Simulation summary

ZB indium monophosphide, vacancy–cadmium complex (V_P–Cd_In), in its lowest form at each charge; DD-r2SCAN; (+2/0) level relative to the valence band maximum: 0.43 eV; ∂(ε(+2/0) − E_VBM)/∂P: -105 meV/GPa; pressure coefficient of the depth of the (+2/0) charge transition level below the conduction band edge: 193 meV/GPa
β-Si3N4 (P63/m), C on Si's site next to Hf on Si's site, net spin 0 μB at charge 0 and 1 μB at charge -1; DFT-r2SCAN (remark: this method missed its lab check); acceptor ionization energy (0/-1): 2.82 eV; (0/-1) level's depth below the conduction band minimum: 2.16 eV
MgZn3Se4 (P-43m), As on Mg's site, an ordered alloy; DD-RSH-CAM; (+3/+2) level relative to the valence band maximum: 0.38 eV; (+3/+2) level's depth below the conduction band minimum: 2.99 eV; (+2/+1) level relative to the valence band maximum: 0.76 eV; (+2/+1) level's depth below the conduction band minimum: 2.61 eV; (+1/0) level relative to the valence band maximum: 2.25 eV; donor ionization energy (+1/0): 1.12 eV
cubic gallium monoarsenide, hydrogen–tellurium complex (H_i–Te_As), in its lowest form at each charge; DD-r2SCAN (remark: the pair may not be bound); (+2/0) level relative to the valence band maximum: 0.30 eV; ∂(ε(+2/0) − E_VBM)/∂P: -38 meV/GPa; pressure coefficient of the depth of the (+2/0) charge transition level below the conduction band edge: 151 meV/GPa
ordered In0.125Al0.875N (Cm, No. 8), indium-site platinum, an ordered alloy; DFT-HSE06 (remark: spin-orbit coupling matters here, and is left out; less sure for a partly filled d or f shell; the host's gap may be too narrow); (+2/+1) level relative to the valence band maximum: 0.66 eV; (+2/+1) level's depth below the conduction band minimum: 3.88 eV; (+1/0) level relative to the valence band maximum: 1.49 eV; donor ionization energy (+1/0): 3.05 eV; acceptor ionization energy (0/-1): 2.74 eV; (0/-1) level's depth below the conduction band minimum: 1.80 eV
wurtzite aluminium nitride, aluminum-site vanadium, net spin 1 μB at charge +1 and 2 μB at charge 0; HISS (remark: this method missed its lab check); (+1/0) level relative to the valence band maximum: 2.40 eV; donor ionization energy (+1/0): 4.22 eV
YAG (yttrium aluminium garnet) (Ia-3d, No. 230), nickel interstitial; DD-RSH-CAM (remark: a lower state may be missing; less sure for a partly filled d or f shell; the carriers may be the host's own; a charge may not be stable; the host's gap may be too wide; this method missed its lab check); (+4/+3) level relative to the valence band maximum: 0.64 eV; (+4/+3) level's depth below the conduction band minimum: 7.44 eV
4H-SiC (P63mc), Sc on Si's site next to vanadium (V, which isn't a vacancy) on Si's site, in its lowest form at each charge; HSEsol (remark: its two charges lie on unlike sites or axes; not checked against measurements); acceptor ionization energy (0/-1): 1.72 eV; ∂(ε(0/-1) − E_VBM)/∂P: 13 meV/GPa; pressure coefficient of the depth of the (0/-1) charge transition level below the conduction band edge: -11 meV/GPa
WO3 (P21/c), interstitial Pt; DFT-HSE06 (remark: a lower state may be missing; spin-orbit coupling matters here, and is left out; less sure for a partly filled d or f shell; the host's gap is unsure; this method missed its lab check); (+4/+2) level relative to the valence band maximum: 1.87 eV; (+4/+2) level's depth below the conduction band minimum: 1.29 eV
ordered Ga0.5Al0.5Sb (P-4m2, No. 115), aluminum-site phosphorus, an ordered alloy; DD-RSH-CAM (remark: spin-orbit coupling matters here, and is left out); (+2/+1) level relative to the valence band maximum: 0.32 eV; (+2/+1) level's depth below the conduction band minimum: 0.84 eV; (+1/0) level relative to the valence band maximum: 0.67 eV; donor ionization energy (+1/0): 0.49 eV
zinc-blende GaSb (F-43m), Sb on Ga's site, net spin 1 μB at charge +1 and 0 μB at charge 0; DFT-r2SCAN (remark: one charge would lose its carrier to a band; this method missed its lab check); (+1/0) level relative to the valence band maximum: 0.45 eV; donor ionization energy (+1/0): -0.02 eV
zinc-blende ZnTe, zinc vacancy, net spin 0 μB at charge 0 and 1 μB at charge -1; HISS (remark: the spin is unsure; this method missed its lab check); acceptor ionization energy (0/-1): 0.46 eV; (0/-1) level's depth below the conduction band minimum: 2.17 eV